Calculated properties

cubic CaZrF6, ε_biax = +2.4% in the (001) plane, all other strains zero
functional: HSE06+BSE
binding energy of the lowest direct exciton: 3.720 eV
energy of the lowest bright exciton: 6.299 eV
refractive index at 589 nm with excitons: 1.458

SO2 (P21), at 1.5 GPa
functional: HSE06+BSE
binding energy of the lowest direct exciton: 3.225 eV
energy of the lowest bright exciton: 1.549 eV